Computed values

- TlPtAsO<sub>6</sub> (space group P312, #149): MACE-MPA-0 (machine-learned potential) energy of formation -0.99 eV/atom